Computed values

Within r2SCAN+rVV10, the reaction O-H* + MoOF4 → O-MoOF3* + HF on amorphous Al2O3 with 7.2 OH per nm² (1.11 nm² cell) (remark: one patch of a glass that a learned potential made; other bonds change too; the slab has a lower form) is found to have a newly formed Mo-O bond length in the product of 1.77 Å.